Computed values

orthorhombic CrNi3Mo4B4 in Aem2 by PET-OMat-S (machine-learned potential) => formation energy -0.22 eV/atom
orthorhombic SrCaHgP2 in Cmc21 by HSE06 => formation energy -0.96 eV/atom
monoclinic Cu4Zn2Si2S6TeSe in Pm by PBEsol => formation energy -0.48 eV/atom
tetragonal KAg2SbSe4 in I-42m by r2SCAN => formation energy -0.45 eV/atom